orthorhombic Ga<sub>3</sub>AlN<sub>2</sub>P<sub>2</sub> (space group Cmm2) by PET-OMAD-S (machine-learned potential) (remark: without LO-TO splitting) -> highest zone-center phonon 549 cm-1
monoclinic CaSnAs<sub>2</sub>O<sub>8</sub> (space group C2/m), in the CaSnP<sub>2</sub>O<sub>8</sub> lattice by DFT (r2SCAN) (remark: without LO-TO splitting) -> highest zone-center phonon 967 cm-1
rhombohedral CuBiS<sub>2</sub> (space group R-3m) by DFT (r2SCAN) (remark: without LO-TO splitting) -> highest zone-center phonon 420 cm-1
tetragonal CaCuGe (space group P4/nmm) by DFT (r2SCAN) (remark: without LO-TO splitting) -> highest zone-center phonon 218 cm-1
orthorhombic TiTa<sub>2</sub>Mo<sub>3</sub> (space group Cmm2) by SevenNet-l3i5 (machine-learned potential) (remark: without LO-TO splitting) -> highest zone-center phonon 232 cm-1
orthorhombic cobalt monoboride (space group Cmcm), applied [010]–[100] shear of +2.25% by hybrid DFT (HSE06) (remark: without LO-TO splitting) -> highest zone-center phonon 727 cm-1
monoclinic Sb<sub>4</sub>O<sub>2</sub>S<sub>2</sub>TeSe (space group Cm) by PET-OMat-S+D3(BJ) (machine-learned potential) (remark: without LO-TO splitting) -> highest zone-center phonon 577 cm-1
trigonal RbLiGeF<sub>6</sub> (space group P312) by PET-MAD-S 1.6 (machine-learned potential) (remark: without LO-TO splitting) -> highest zone-center phonon 605 cm-1
CoCuPd8 (space group Cmmm) by DFT-PBEsol (remark: without LO-TO splitting) -> highest zone-center phonon 239 cm-1
trigonal ordered Cd<sub>0.875</sub>Hg<sub>0.125</sub>S (space group P3m1) by DFT (r2SCAN) (remark: without LO-TO splitting) -> highest zone-center phonon 295 cm-1
orthorhombic copper metasilicate (space group Pmma), uniaxial strain ∥ [010]: +3%, transverse dimensions constant by rVV10 (remark: not the ground state; without LO-TO splitting) -> highest zone-center phonon 1012 cm-1
tetragonal ScZrIr<sub>2</sub> (space group P4/mmm) by hybrid DFT (HSE06) (remark: without LO-TO splitting) -> highest zone-center phonon 306 cm-1